formula  symmetry  case  method  remark  result
hexagonal BN  -  antisite B on the N sublattice paired with a substitutional Si impurity at the B site (B_N–Si_B), at the measured lattice, charge 0, spin 1/2, about Cs symmetry, nucleus: N with 3 B at 1.44 to 1.45 Å, 2.92 Å from the atom with the most spin, mean of 2 alike  DD-PBE0 on HSE06 geometries  -  isotropic hyperfine parameter A_iso of ¹⁴N 6.64 MHz; ¹⁴N dipolar HFCC A_dip (A∥ = A_iso + 2A_dip) 1.80 MHz; quadrupolar coupling constant C_Q for nitrogen-14 -0.11 MHz; atomic spin population (Voronoi partitioning) 0.035 electrons
GaN  -  substitutional Sr impurity at the Ga site (Sr_Ga), charge 0, spin 1/2, about Cs symmetry, nucleus: N with 4 Ga at 1.92 to 1.96 Å, 2.82 Å from the atom with the most spin, mean of 2 alike  hybrid DFT (HSE06)  -  isotropic hyperfine parameter A_iso of ¹⁴N 4.13 MHz; ¹⁴N dipolar HFCC A_dip (A∥ = A_iso + 2A_dip) 2.92 MHz; quadrupolar coupling constant C_Q for nitrogen-14 0.20 MHz; EFG asymmetry parameter η 0.72; atomic spin population (Voronoi partitioning) 0.051 electrons; l = 0 projected spin population in the atom's PAW sphere 0.002 electrons
wurtzite AlN  P63mc  O on N's site next to Si on Al's site, charge -1, spin 1/2, about Cs symmetry, nucleus: N with 4 Al at 1.88 to 1.90 Å, 3.62 Å from the atom with the most spin, mean of 2 alike  r²SCAN on HSE06 geometries  in a test radical the isotropic part was over 25% off the all-electron value  isotropic hyperfine parameter A_iso of ¹⁴N 19.3 MHz; ¹⁴N dipolar HFCC A_dip (A∥ = A_iso + 2A_dip) 1.32 MHz
β-N4Si3  -  substitutional Hg impurity at the Si site (Hg_Si), charge -3, spin 1/2, about Cs symmetry, nucleus: N with 3 Si at 1.74 to 1.75 Å, 3.33 Å from the atom with the most spin, mean of 2 alike  hybrid DFT (HSE06)  this charge is never the stable one  isotropic hyperfine parameter A_iso of ¹⁴N 3.53 MHz; ¹⁴N dipolar HFCC A_dip (A∥ = A_iso + 2A_dip) 0.94 MHz; quadrupolar coupling constant C_Q for nitrogen-14 -2.44 MHz; EFG asymmetry parameter η 0.05; atomic spin population (Voronoi partitioning) 0.028 electrons; l = 0 projected spin population in the atom's PAW sphere 0.001 electrons
monoclinic HfO2  P21/c  Si on Hf's site next to interstitial N, charge +2, spin 1/2, about C1 symmetry, nucleus: N with 2 O at 1.30 to 1.32 Å and 1 Si at 1.78 Å, part of the defect and with the most spin  DD-PBE0 on HSE06 geometries  -  isotropic hyperfine parameter A_iso of ¹⁴N 37.8 MHz; ¹⁴N dipolar HFCC A_dip (A∥ = A_iso + 2A_dip) 36.8 MHz; quadrupolar coupling constant C_Q for nitrogen-14 4.83 MHz; atomic spin population (Voronoi partitioning) 0.579 electrons
orthorhombic N2OSi2  Cmc2_1  substitutional Al impurity at the Si site paired with a substitutional P impurity at the Si site (Al_Si–P_Si), charge +1, spin 1/2, about C1 symmetry, nucleus: N with 2 Si at 1.69 to 1.71 Å and 1 Al at 1.80 Å, 2.88 Å from the atom with the most spin  PBEsol on HSE06 geometries  -  isotropic hyperfine parameter A_iso of ¹⁴N 5.33 MHz; ¹⁴N dipolar HFCC A_dip (A∥ = A_iso + 2A_dip) 4.94 MHz; quadrupolar coupling constant C_Q for nitrogen-14 -0.82 MHz; atomic spin population (Voronoi partitioning) 0.103 electrons